AMSET without the carriers' screening of phonons (r2SCAN's bands fitted to HSE06's, with spin-orbit coupling) gives BiIn3S6 (space group P21/m) a mobility of electrons at 600 K by AMSET of 3 cm²/(V s), a peak power factor with electrons at 600 K by AMSET of 2.5 μW/(cm K²), a Seebeck coefficient with 10¹⁹ electrons per cm³ at 600 K by AMSET of -419 μV/K, a peak figure of merit with electrons at 600 K for an assumed lattice of 0.14, a mobility of electrons at 600 K by AMSET along the second-best axis of 1 cm²/(V s) and a rate at which polar phonons scatter electrons in the pure crystal at 600 K of 416.9 per ps. AMSET without the carriers' screening of phonons (r2SCAN's bands fitted to HSE06's, with spin-orbit coupling) predicts that monoclinic AlBi₂BrSe₄ (space group C2/m, #12) has a mobility of electrons at 600 K by AMSET of 12 cm²/(V s), a peak power factor with electrons at 600 K by AMSET of 6.6 μW/(cm K²), a Seebeck coefficient with 10¹⁹ electrons per cm³ at 600 K by AMSET of -382 μV/K, a peak figure of merit with electrons at 600 K for an assumed lattice of 0.32, a mobility of electrons at 600 K by AMSET along the second-best axis of 8 cm²/(V s) and a rate at which polar phonons scatter electrons in the pure crystal at 600 K of 249.8 per ps. AMSET without the carriers' screening of phonons (r2SCAN's bands fitted to HSE06's, with spin-orbit coupling) predicts that CuGa3As2Se2 (space group P-4m2) has a mobility of electrons at 600 K by AMSET of 827 cm²/(V s), a Seebeck coefficient with 10¹⁹ electrons per cm³ at 600 K by AMSET of -129 μV/K, a mobility of electrons at 600 K by AMSET along the second-best axis of 836 cm²/(V s), a rate at which polar phonons scatter electrons in the pure crystal at 600 K of 18.3 per ps, a share of polar phonons in the pure crystal's scattering of electrons at 600 K of 93 % and a conductivity with 10¹⁹ electrons per cm³ at 600 K by AMSET of 680 S/cm. AMSET without the carriers' screening of phonons (r2SCAN's bands fitted to HSE06's, with spin-orbit coupling) gives Li2GeS3 (space group Cmc21) a mobility of electrons at 600 K by AMSET of 7 cm²/(V s), a peak power factor with electrons at 600 K by AMSET of 5.0 μW/(cm K²), a Seebeck coefficient with 10¹⁹ electrons per cm³ at 600 K by AMSET of -432 μV/K, a peak figure of merit with electrons at 600 K for an assumed lattice of 0.27, a mobility of electrons at 600 K by AMSET along the second-best axis of 7 cm²/(V s) and a rate at which polar phonons scatter electrons in the pure crystal at 600 K of 237.8 per ps. AMSET without the carriers' screening of phonons (r2SCAN's bands fitted to HSE06's, with spin-orbit coupling) gives orthorhombic GaLiSTe (space group Pna2₁, #33) (temperature: 600, bands: hse06, carriers: electrons, doping: 19) a mobility of electrons at 600 K by AMSET of 6 cm²/(V s), a mobility of electrons at 600 K by AMSET along the second-best axis of 6 cm²/(V s), a share of polar phonons in the pure crystal's scattering of electrons at 600 K of 90 %, a rate at which polar phonons scatter electrons in the pure crystal at 600 K of 256.4 per ps, a mobility with 10¹⁹ electrons per cm³ at 600 K by AMSET of 5 cm²/(V s) and a conductivity with 10¹⁹ electrons per cm³ at 600 K by AMSET of 7 S/cm. AMSET without the carriers' screening of phonons (r2SCAN's bands fitted to HSE06's, with spin-orbit coupling) predicts that monoclinic ordered AgInTe₁.₅S₀.₅ (space group C2, #5) has a mobility of electrons at 600 K by AMSET of 300 cm²/(V s), a Seebeck coefficient with 10¹⁹ electrons per cm³ at 600 K by AMSET of -136 μV/K, a mobility of electrons at 600 K by AMSET along the second-best axis of 287 cm²/(V s), a rate at which polar phonons scatter electrons in the pure crystal at 600 K of 42.9 per ps, a share of polar phonons in the pure crystal's scattering of electrons at 600 K of 94 % and a conductivity with 10¹⁹ electrons per cm³ at 600 K by AMSET of 309 S/cm. AMSET without the carriers' screening of phonons (r2SCAN's bands fitted to HSE06's, with spin-orbit coupling) predicts that RbCu2TaS4 (space group Ama2) has a mobility of electrons at 600 K by AMSET of 1 cm²/(V s), a peak power factor with electrons at 600 K by AMSET of 2.2 μW/(cm K²), a Seebeck coefficient with 10¹⁹ electrons per cm³ at 600 K by AMSET of -549 μV/K, a peak figure of merit with electrons at 600 K for an assumed lattice of 0.12, a mobility of electrons at 600 K by AMSET along the second-best axis of 1 cm²/(V s) and a rate at which polar phonons scatter electrons in the pure crystal at 600 K of 789.6 per ps. AMSET without the carriers' screening of phonons (r2SCAN's bands fitted to HSE06's, with spin-orbit coupling) gives tetragonal BPSi₂ (space group I-42d, #122) a mobility of electrons at 600 K by AMSET of 298 cm²/(V s), a peak power factor with electrons at 600 K by AMSET of 45.0 μW/(cm K²), a Seebeck coefficient with 10¹⁹ electrons per cm³ at 600 K by AMSET of -356 μV/K, a peak figure of merit with electrons at 600 K for an assumed lattice of 1.38, a mobility of electrons at 600 K by AMSET along the second-best axis of 400 cm²/(V s) and a rate at which polar phonons scatter electrons in the pure crystal at 600 K of 11.6 per ps. AMSET without the carriers' screening of phonons (r2SCAN's bands fitted to HSE06's, with spin-orbit coupling) gives rhombohedral AlAsSeZn (space group R3m, #160) a mobility of electrons at 600 K by AMSET of 214 cm²/(V s), a peak power factor with electrons at 600 K by AMSET of 6.1 μW/(cm K²), a Seebeck coefficient with 10¹⁹ electrons per cm³ at 600 K by AMSET of -161 μV/K, a peak figure of merit with electrons at 600 K for an assumed lattice of 0.29, a mobility of electrons at 600 K by AMSET along the second-best axis of 209 cm²/(V s) and a rate at which polar phonons scatter electrons in the pure crystal at 600 K of 50.2 per ps. AMSET without the carriers' screening of phonons (r2SCAN's bands fitted to HSE06's, with spin-orbit coupling) predicts that monoclinic ordered AgGaSe₀.₅S₁.₅ (space group C2, #5) has a mobility of electrons at 600 K by AMSET of 106 cm²/(V s), a peak power factor with electrons at 600 K by AMSET of 4.5 μW/(cm K²), a Seebeck coefficient with 10¹⁹ electrons per cm³ at 600 K by AMSET of -182 μV/K, a peak figure of merit with electrons at 600 K for an assumed lattice of 0.22, a mobility of electrons at 600 K by AMSET along the second-best axis of 104 cm²/(V s) and a rate at which polar phonons scatter electrons in the pure crystal at 600 K of 76.8 per ps. AMSET without the carriers' screening of phonons (r2SCAN's bands fitted to HSE06's, with spin-orbit coupling) predicts that rhombohedral ordered CdSe₀.₂S₀.₈ (space group R3m, #160) has a mobility of electrons at 600 K by AMSET of 95 cm²/(V s), a peak power factor with electrons at 600 K by AMSET of 3.6 μW/(cm K²), a Seebeck coefficient with 10¹⁹ electrons per cm³ at 600 K by AMSET of -170 μV/K, a peak figure of merit with electrons at 600 K for an assumed lattice of 0.18, a mobility of electrons at 600 K by AMSET along the second-best axis of 97 cm²/(V s) and a rate at which polar phonons scatter electrons in the pure crystal at 600 K of 98.8 per ps. AMSET without the carriers' screening of phonons (r2SCAN's bands fitted to HSE06's, with spin-orbit coupling) predicts that monoclinic KLiO₂Zn (space group C2/m, #12) has a mobility of electrons at 600 K by AMSET of 11 cm²/(V s), a peak power factor with electrons at 600 K by AMSET of 1.5 μW/(cm K²), a Seebeck coefficient with 10¹⁹ electrons per cm³ at 600 K by AMSET of -254 μV/K, a peak figure of merit with electrons at 600 K for an assumed lattice of 0.08, a mobility of electrons at 600 K by AMSET along the second-best axis of 11 cm²/(V s) and a rate at which polar phonons scatter electrons in the pure crystal at 600 K of 378.9 per ps. AMSET without the carriers' screening of phonons (r2SCAN's bands fitted to HSE06's, with spin-orbit coupling) gives cubic ordered AlSb₀.₁₂₅As₀.₈₇₅ (space group F-43m, #216) a mobility of electrons at 600 K by AMSET of 160 cm²/(V s), a peak power factor with electrons at 600 K by AMSET of 13.9 μW/(cm K²), a Seebeck coefficient with 10¹⁹ electrons per cm³ at 600 K by AMSET of -237 μV/K, a peak figure of merit with electrons at 600 K for an assumed lattice of 0.43, a mobility of electrons at 600 K by AMSET along the second-best axis of 160 cm²/(V s) and a rate at which polar phonons scatter electrons in the pure crystal at 600 K of 33.5 per ps. AMSET, without screening, in r2SCAN with spin-orbit coupling gives cubic RhScTe (space group F-43m, #216) (temperature: 600, carriers: electrons, doping: 19) a mobility of electrons at 600 K by AMSET of 48 cm²/(V s), a Seebeck coefficient with 10¹⁹ electrons per cm³ at 600 K by AMSET of -493 μV/K and a peak power factor with electrons at 600 K by AMSET of 69.2 μW/(cm K²). AMSET, without screening, in r2SCAN with spin-orbit coupling gives YNiSb (space group F-43m) (temperature: 600, carriers: electrons, doping: 19) a mobility of electrons at 600 K by AMSET of 75 cm²/(V s), a Seebeck coefficient with 10¹⁹ electrons per cm³ at 600 K by AMSET of -382 μV/K and a peak power factor with electrons at 600 K by AMSET of 134.2 μW/(cm K²). AMSET without the carriers' screening of phonons (r2SCAN's bands fitted to HSE06's, with spin-orbit coupling) gives tetragonal Al₂PbTe₄ (space group P4/nbm, #125) a mobility of electrons at 600 K by AMSET of 39 cm²/(V s), a peak power factor with electrons at 600 K by AMSET of 3.6 μW/(cm K²), a Seebeck coefficient with 10¹⁹ electrons per cm³ at 600 K by AMSET of -226 μV/K, a peak figure of merit with electrons at 600 K for an assumed lattice of 0.18, a mobility of electrons at 600 K by AMSET along the second-best axis of 40 cm²/(V s) and a rate at which polar phonons scatter electrons in the pure crystal at 600 K of 219.9 per ps. AMSET without the carriers' screening of phonons (r2SCAN's bands fitted to HSE06's, with spin-orbit coupling) predicts that high-temperature clinoenstatite (magnesium metasilicate) (space group C2/c, #15) has a mobility of electrons at 600 K by AMSET of 18 cm²/(V s), a peak power factor with electrons at 600 K by AMSET of 1.5 μW/(cm K²), a Seebeck coefficient with 10¹⁹ electrons per cm³ at 600 K by AMSET of -241 μV/K, a peak figure of merit with electrons at 600 K for an assumed lattice of 0.08, a mobility of electrons at 600 K by AMSET along the second-best axis of 18 cm²/(V s) and a rate at which polar phonons scatter electrons in the pure crystal at 600 K of 209.1 per ps. AMSET without the carriers' screening of phonons (r2SCAN's bands fitted to HSE06's, with spin-orbit coupling) gives monoclinic La₂O₅Sr₂ (space group C2/c, #15) (temperature: 600, bands: hse06, carriers: electrons, doping: 19) a mobility of electrons at 600 K by AMSET of 5 cm²/(V s), a mobility of electrons at 600 K by AMSET along the second-best axis of 5 cm²/(V s), a share of polar phonons in the pure crystal's scattering of electrons at 600 K of 98 %, a rate at which polar phonons scatter electrons in the pure crystal at 600 K of 441.6 per ps, a mobility with 10¹⁹ electrons per cm³ at 600 K by AMSET of 5 cm²/(V s) and a conductivity with 10¹⁹ electrons per cm³ at 600 K by AMSET of 7 S/cm. AMSET without the carriers' screening of phonons (r2SCAN's bands fitted to HSE06's, with spin-orbit coupling) gives kesterite copper zinc germanium sulfide a mobility of electrons at 600 K by AMSET of 114 cm²/(V s), a peak power factor with electrons at 600 K by AMSET of 10.5 μW/(cm K²), a Seebeck coefficient with 10¹⁹ electrons per cm³ at 600 K by AMSET of -256 μV/K, a peak figure of merit with electrons at 600 K for an assumed lattice of 0.43, a mobility of electrons at 600 K by AMSET along the second-best axis of 114 cm²/(V s) and a rate at which polar phonons scatter electrons in the pure crystal at 600 K of 44.1 per ps. AMSET without the carriers' screening of phonons (r2SCAN's bands fitted to HSE06's, with spin-orbit coupling) gives Li2CuSb (space group F-43m) a mobility of electrons at 600 K by AMSET of 54 cm²/(V s), a peak power factor with electrons at 600 K by AMSET of 26.5 μW/(cm K²), a Seebeck coefficient with 10¹⁹ electrons per cm³ at 600 K by AMSET of -379 μV/K, a peak figure of merit with electrons at 600 K for an assumed lattice of 0.92, a mobility of electrons at 600 K by AMSET along the second-best axis of 54 cm²/(V s) and a rate at which polar phonons scatter electrons in the pure crystal at 600 K of 59.1 per ps. AMSET without the carriers' screening of phonons (r2SCAN's bands fitted to HSE06's, with spin-orbit coupling) gives rhombohedral ordered CdTe₀.₈S₀.₂ (space group R3m, #160) a mobility of electrons at 600 K by AMSET of 137 cm²/(V s), a peak power factor with electrons at 600 K by AMSET of 3.2 μW/(cm K²), a Seebeck coefficient with 10¹⁹ electrons per cm³ at 600 K by AMSET of -145 μV/K, a peak figure of merit with electrons at 600 K for an assumed lattice of 0.17, a mobility of electrons at 600 K by AMSET along the second-best axis of 138 cm²/(V s) and a rate at which polar phonons scatter electrons in the pure crystal at 600 K of 79.7 per ps. AMSET without the carriers' screening of phonons (r2SCAN's bands fitted to HSE06's, with spin-orbit coupling) gives CuAu-ordered copper gallium sulfide a mobility of electrons at 600 K by AMSET of 136 cm²/(V s), a peak power factor with electrons at 600 K by AMSET of 6.1 μW/(cm K²), a Seebeck coefficient with 10¹⁹ electrons per cm³ at 600 K by AMSET of -195 μV/K, a peak figure of merit with electrons at 600 K for an assumed lattice of 0.29, a mobility of electrons at 600 K by AMSET along the second-best axis of 142 cm²/(V s) and a rate at which polar phonons scatter electrons in the pure crystal at 600 K of 53.8 per ps. AMSET without the carriers' screening of phonons (r2SCAN's bands fitted to HSE06's, with spin-orbit coupling) gives monoclinic AsBeGeP (space group Cc, #9) a mobility of electrons at 600 K by AMSET of 210 cm²/(V s), a peak power factor with electrons at 600 K by AMSET of 34.1 μW/(cm K²), a Seebeck coefficient with 10¹⁹ electrons per cm³ at 600 K by AMSET of -345 μV/K, a peak figure of merit with electrons at 600 K for an assumed lattice of 1.10, a mobility of electrons at 600 K by AMSET along the second-best axis of 229 cm²/(V s) and a rate at which polar phonons scatter electrons in the pure crystal at 600 K of 18.0 per ps. AMSET without the carriers' screening of phonons (r2SCAN's bands fitted to HSE06's, with spin-orbit coupling) gives MgZn4Te5 (space group I-4) (temperature: 600, bands: hse06, carriers: electrons, doping: 19) a mobility of electrons at 600 K by AMSET of 208 cm²/(V s), a mobility of electrons at 600 K by AMSET along the second-best axis of 207 cm²/(V s), a share of polar phonons in the pure crystal's scattering of electrons at 600 K of 94 %, a rate at which polar phonons scatter electrons in the pure crystal at 600 K of 52.4 per ps, a mobility with 10¹⁹ electrons per cm³ at 600 K by AMSET of 136 cm²/(V s) and a conductivity with 10¹⁹ electrons per cm³ at 600 K by AMSET of 217 S/cm.